{"formula": "CrAg3F7", "sg": "Cmmm", "xc": "r²SCAN+U", "volume [Å³/atom]": 14.0}
{"formula": "VP2Se6", "sg": "R3", "xc": "r²SCAN+rVV10", "volume [Å³/atom]": 24.5}